DFT results

the reaction AlCpCl* → AlCl* + (Cp)* on Al-terminated Al3Ta(110) | harmonic transition-state theory on RPBE//rev-vdW-DF2 | 200 °C forward rate constant, log10(k/s⁻¹) 5.5 | 300 °C forward rate constant, log10(k/s⁻¹) 6.8 | 400 °C forward rate constant, log10(k/s⁻¹) 7.7 | log10 of the reverse reaction rate per site in s⁻¹ at unit coverages and 300 °C 9.7
amorphous HfO2 on single-layer MoS2, Hf atom (bonded to 5 O at 1.93 to 2.13 Å; 2.6 Å from the defect's centre; 2.2 Å into the amorphous HfO2 from the interface) at an O vacancy (charge +2; 2.1 Å into the amorphous HfO2 from the interface) in a stack | HSE06 ΔSCF on HSE06+D3(BJ) geometries (remark: atoms' shifts narrowly missed their lab check; one small model of the interface; the frozen core made Hf's shifts 21% too large in test molecules) | Hf 4f core-level shift with respect to the mean binding energy in the interior of a-HfO2 without the defect 0.22 eV
Ru(acac)2(CO)2 adsorbed on Ru(0001) precovered with 3.8 NH per nm², 1.59 nm² cell, acac: acetylacetonate | RPBE//rev-vdW-DF2 (remark: the same calculation in rev-vdW-DF2 missed its lab check on clean surfaces) | Ead (negative = bound) 1.19 eV | change in adsorption energy relative to the clean surface (positive = weaker binding) 0.67 eV
gas-phase reaction CoHCl → Co + HCl | CCSD(T)//PBE0-D3(BJ) (remark: not checked against measurements; a large T1 diagnostic) | ΔH^‡(298 K), single step 226.4 kJ mol⁻¹